Calculated properties

| Crystal | Symmetry | Case | Functional | Remark | Result |
|---|---|---|---|---|---|
| CrRh2 | P63/mmc | -1% biaxial strain in the (11-20) plane | DFT-LDA | - | density of states within about 0.2 eV of the Fermi level 0.776 states/eV per atom; energy relative to the unstrained cell 5.196 meV/atom; mean in-plane stress, positive in tension -6.555 GPa |
| GaAl2BN4 | I-42m | at 3 GPa | DFT (r2SCAN) | without LO-TO splitting | highest zone-center phonon frequency 821 cm⁻¹ |